DFT results

r²SCAN gives the (112) surface of Ir2Si (Pnma) a γ_surf of 2.23 J m-2.
r²SCAN+rVV10 gives a (001)-oriented surface of monoclinic GdO₃PdRb (C2/m, #12) a γ_surf of 0.55 J m-2.
r²SCAN predicts that a (213̄1)-oriented surface of hexagonal InMgSm (P6̄2m, #189) has a γ_surf of 1.12 J m-2.
PBEsol predicts that the (110) surface of orthorhombic MgGeN2 (Pna21) (remark: may be polar) has a γ_surf of 1.98 J m-2.
r²SCAN predicts that a (001)-oriented surface of tetragonal FeLaSi (P4/nmm, #129) has a γ_surf of 0.45 J m-2.
r²SCAN+rVV10 predicts that a (0001)-oriented surface of trigonal SeTeTi (P3m1, #156) has a γ_surf of 0.18 J m-2.
r²SCAN+rVV10 predicts that the (103) surface of GeTe2 (I-42d) has a γ_surf of 0.42 J m-2.
r²SCAN predicts that a (101̄)-oriented surface of monoclinic Mo₅Nb₅Si₆ (Cm, #8) has a γ_surf of 2.66 J m-2.
r²SCAN predicts that a (101̄7)-oriented surface of rhombohedral AsSc₂Te (R3̄m, #166) has a γ_surf of 0.73 J m-2.
r²SCAN predicts that the (10-10) surface of Ni15BeSi24 (P3m1) (no spin) has a γ_surf of 1.58 J m-2.
r²SCAN gives a (201)-oriented surface of tetragonal Ba₃F₁₂Y₂ (P4/mbm, #127) a γ_surf of 0.47 J m-2.
r²SCAN gives the (010) surface of Fe2Co5Ge (Pbam) a γ_surf of 1.87 J m-2.
PBEsol gives a (221)-oriented surface of cubic BaMoO₃ a γ_surf of 1.62 J m-2.
r²SCAN predicts that a (010)-oriented surface of orthorhombic Sc₃Sn₇ (Cmmm, #65) has a γ_surf of 0.57 J m-2.
r²SCAN predicts that a (110)-oriented surface of cubic HfTc₂W (Fm3̄m, #225) has a γ_surf of 2.95 J m-2.
r²SCAN gives a (111̄)-oriented surface of monoclinic K₂Te₃Zr (P2₁/m, #11) a γ_surf of 0.26 J m-2.
r²SCAN predicts that a (001)-oriented surface of tetragonal ordered Hf₀.₂₅Zr₀.₇₅O₂ (I4̄2m, #121) has a γ_surf of 1.42 J m-2.
r²SCAN+rVV10 predicts that a (001)-oriented surface of tetragonal AgGaMg₂Te₄ (I4̄2m, #121) has a γ_surf of 0.53 J m-2.
r²SCAN+rVV10 predicts that a (102)-oriented surface of tetragonal AlLa₂Sb₄ (P4̄m2, #115) has a γ_surf of 0.84 J m-2.
r²SCAN gives a (321)-oriented surface of cubic CuNb₆Pt (Pm3̄, #200) a γ_surf of 2.54 J m-2.
r²SCAN gives a (010)-oriented surface of orthorhombic Be₂PbZr₂ (Cmmm, #65) a γ_surf of 1.40 J m-2.
r²SCAN+rVV10 predicts that a (111)-oriented surface of tetragonal Bi₂GaTe (P4/mmm, #123) (remark: perhaps lowered by a distortion) has a γ_surf of 0.33 J m-2.
r²SCAN+rVV10 predicts that a (221̄)-oriented surface of tetragonal BaTl₈ (I4/mmm, #139) has a γ_surf of 0.55 J m-2.
PBEsol predicts that a (101̄)-oriented surface of monoclinic NNi₂Zr₆ (C2/m, #12) (NSP calculation) has a γ_surf of 1.94 J m-2.
r²SCAN predicts that a (101)-oriented surface of tetragonal Ba₅O₂Sb₂ (P4/mmm, #123) has a γ_surf of 0.49 J m-2.
r²SCAN gives the (101) surface of Zr3Sn (I-4) a γ_surf of 1.60 J m-2.
r²SCAN gives a (123̄0)-oriented surface of hexagonal BaMo₃Se₃ (P6₃/m, #176) (remark: perhaps lowered by a distortion) a γ_surf of 0.46 J m-2.
r²SCAN gives a (221)-oriented surface of tetragonal CoFe₃ (P4/mmm, #123) a γ_surf of 2.80 J m-2.
r²SCAN+rVV10 gives a (101̄4)-oriented surface of rhombohedral MgN₂Ti (R3̄m, #166) a γ_surf of 1.44 J m-2.
r²SCAN gives a (101)-oriented surface of orthorhombic SiB₃ (silicon triboride) (Imma, #74) a γ_surf of 2.21 J m-2.
r²SCAN gives a (101̄1)-oriented surface of CaAl2Si2-type As₂BaCd₂ a γ_surf of 0.40 J m-2.
r²SCAN predicts that the (001) surface of GdPtZn2 (Cmcm) has a γ_surf of 1.21 J m-2.